DFT results

Iodine replacing sulfur (next to 3 Mo) in TiMoS4 (P-6m2) (1 out of 16) was studied in MACE-MPA-0 (machine-learned potential) (remark: doubtful: it includes the strain energy of another functional's geometry), where its substitution energy E_sub equals 1.44 eV.
a PbGeSSe(1 0 0) slab (Pmn2_1) (6.1-Å-thick slab) was studied in DFT-PBEsol, where its ionization potential (IP) equals 4.48 eV.
Within r2SCAN+D3(BJ), a neutral antimony-site vacancy (next to 6 Te) in Sb6STe8 (P-1) (30 atoms per supercell, pure elements as reference) (remark: doubtful: it includes the strain energy of another functional's geometry) is found to have a formation enthalpy of 1.19 eV.
Within DFT (LDA), Hf2Ti2N4Br3Cl (Pm) (remark: doubtful: it includes the strain energy of another functional's geometry) is found to have a ΔEf of -1.90 eV atom⁻¹.
Bismuth replacing molybdenum (site 3 of 4) in Mo4S7Se (Pm) (1 out of 8) was studied in PBE+D3(BJ), where its lattice constant a equals 5.667 Å, its lattice parameter b equals 3.273 Å, its c-axis lattice parameter equals 11.96 Å, its avg. dopant–NN distance (6 neighbors) equals 2.626 Å and its volume change per atom equals 5.001 %.
A neutral oxygen-site vacancy (4-fold site) in SrRuO3 (SRO) (Cmcm) (30-site supercell) was studied in DFT-PBE, where its N(E) within ~0.4 eV of EF equals 0.691 states/eV per atom.
Within SevenNet-l3i5+D3(BJ) (machine-learned potential), a neutral oxygen-site vacancy (3-fold site) in LaSc2BiO6 (R3) (30 atoms per supercell, pure elements as reference) is found to have a formation enthalpy of 5.53 eV.
Bi substituting for Ge (site 9 of 9) in Ge3Si (Cm) (1 in 27) was studied in DFT-PBEsol (remark: doubtful), where its substitution energy E_sub equals 1.10 eV.
Within GFN1-xTB (tight binding), As substituting for S (site 2 of 3) in NbWS3Se (P3m1) (1 in 12) is found to have a N(E) within ~0.4 eV of EF of 0.634 states/eV per atom.
CsZnBAs2O8 (P-1) was studied in DFT-PBE, where its electron effective mass equals 0.54 m0.
Within DFT-PBEsol, the (0 0 1) face of moganite (silica) (13.7-Å-thick slab) is found to have a specific surface energy of 2.20 J/m². When SiO2 (amorphous) is measured, the mean surface energy is 0.27 J/m² (surface enthalpy).
Within DFT-HSE06, the (11-20) surface of GaAlAs2 (R3m) (10.0 Å film) is found to have an ionization potential (IP) of 5.56 eV.
Within revPBE+D3(BJ), a La2GaAlO6(1 0 0) slab (I4/m) (10.8-Å-thick slab) is found to have an ionization potential (IP) of 6.06 eV.
Within HSE06@PBE, a 2D sheet of In3GaSe4 (P2_1/m) (2-layer-thick film) is found to have a calculated bandgap energy of 1.75 eV.
Within PET-OMat-S+D3(BJ) (machine-learned potential), the (11-20) surface of Al2NP (R3m) (3.4 Å film) is found to have a specific surface energy of 0.72 J/m².
Ga substituting for Ge in TiGeSi (F222) (1 in 12) was studied in DFT (LDA) (remark: doubtful: it includes the strain energy of another functional's geometry), where its substitution energy E_sub equals 0.15 eV.